Calculated properties

Co3 Mn4 Rh1 (space group I4/mmm), neutral cobalt on the rhodium site (Co_Rh), 32 atoms/cell; DFT (PBEsol); electronic DOS in a window of about ±0.4 eV centered on the Fermi energy: 0.877 states/eV per atom; spin polarization around the Fermi energy: 70.53 %; net spin magnetic moment per cell: 64.53 μB; maximum site-projected spin moment: 2.812 μB
As6 Ge1 Mg4 P2 Si3 (space group P1); PET-OMAD-S (machine-learned potential); bulk modulus B: 62 GPa
magnesium nitride (Mg3N2) (space group Ia-3), beryllium incorporated on the magnesium sublattice (Be_Mg), 1/24 substitution; DFT (r2SCAN) (remark: doubtful: the result may have an error that comes from the set-up or the analysis); average bond length at the dopant site (4 nearest neighbors): 1.978 Å
In3 Rh1 Sn2 Sr3 (space group P31m), neutral strontium monovacancy (V_Sr), 27 atoms/cell; hybrid DFT (HSE06) (remark: doubtful: the average over energy may be far from the value at the Fermi level itself, and can even change the other way); electronic DOS in a window of about ±0.4 eV centered on the Fermi energy: 0.470 states/eV per atom
Cu2 Ga2 Y1(100) surface (space group P4/nmm), t_film = 6.1 Å; mBEEF; work function φ: 4.03 eV
Bi3 Hg4 K1 (space group P4/mmm); hybrid DFT (HSE06) (remark: doubtful: it includes the strain energy of another functional's geometry); E_form: -0.06 eV per atom
Mo5 S6 Se4 (space group Cm), atomically thin sheet, 1-layer slab; HSE06+D3(BJ); conduction band minimum below the vacuum level: 4.03 eV
Hf3 In1 Zn2 (space group P4/mmm); DFT (PBEsol); C33: 163.2 GPa; C44: 78.35 GPa; VRH Poisson's ratio: 0.301; longitudinal sound velocity vl (polycrystalline): 3.985 km s⁻¹; vt (polycrystal): 2.128 km s⁻¹; θD from the mean sound velocity: 267.8 K